intermetallic IrNiCuAl (No. 216) by PBEsol → elastic stiffness constant C44 128.5 GPa, ν_VRH 0.359
hafnium iron palladium antimonide Hf2FePdSb2 (No. 122) by r²SCAN → elastic stiffness constant C44 72.72 GPa, ν_VRH 0.287, polycrystalline longitudinal sound velocity 4.734 km s⁻¹, transverse wave speed cT in a polycrystalline solid 2.588 km s⁻¹, Debye temperature from elastic constants 318.1 K